DFT results

Sn₃Ga₂La₃ (Cmcm) / r2SCAN meta-GGA / absorption cross section per unit volume of a small sphere in water from 400 to 700 nm 13 μm²/μm³ / absorption cross section per unit volume of a small sphere in water from 700 to 1350 nm 4.6 μm²/μm³
TiNiPd6 (P4/mmm) / r2SCAN meta-GGA / Bader partial charge averaged over Ti sites 1.61 e / Bader partial charge averaged over Ni sites 0.40 e / Bader partial charge averaged over Pd sites -0.33 e
C₅H₁₁NO₂S (P2₁) / r²SCAN+rVV10 / N 2p PDOS per atom integrated over occupied states 3.9 / occupied N 2p band center relative to the valence band maximum -7.57 eV / S 3p PDOS per atom integrated over occupied states 4.0 / occupied S 3p band center relative to the valence band maximum -2.18 eV
TiIBr (Pmn21) / HSE06 hybrid DFT / computed smallest direct band-gap energy Eg,dir 2.75 eV / computed band-gap energy (incl. SOC) 2.53 eV
AlPd₄Mg₂La (R3̄m) / r2SCAN meta-GGA / formation energy per atom -0.75 eV/atom
Ga₂PdY₂ (C2/m) / r2SCAN meta-GGA / free-carrier plasma frequency 2.97 eV / rms electron group velocity at EF 3.78 ×10⁵ m/s / product of electrical resistivity ρ and carrier mean free path λ 22.8 ×10⁻¹⁶ Ω m² / minimum unscreened plasma frequency 1.70 eV / ωp,max 4.01 eV / resistivity–mean free path product along the best axis 13.1 ×10⁻¹⁶ Ω m²
Zn₉Pd₂La (I4₁/amd) / r2SCAN meta-GGA / worst-axis ρ0λ 22.5 ×10⁻¹⁶ Ω m²
In₂AsSe (R3̄m) / r2SCAN meta-GGA / density of electronic states at εF 0.19 per eV per atom